DFT (PBEsol) run on Si adatom on W(211) finished: distance to the nearest W atom (at the easiest hop's saddle) = 2.50 Å, height above the clean surface's outermost atom (at the easiest hop's saddle) = 1.24 Å, Bader charge (at the easiest hop's saddle) = -0.27 e, magnitude of its Hirshfeld spin moment (at the easiest hop's saddle) = 0.00 μB
r2SCAN+rVV10 run on lone Mo adatom on the W-alloyed Al(111) surface, with W in 25% of top-layer sites (remark: the adatom is partly embedded, or the surface buckles under it; the added element's arrangement is assumed) finished: distance to the nearest W atom (at its lowest site) = 2.33 Å, height above the clean surface's outermost atom (at its lowest site) = 1.07 Å, magnitude of its Hirshfeld spin moment (at its lowest site) = 0.93 μB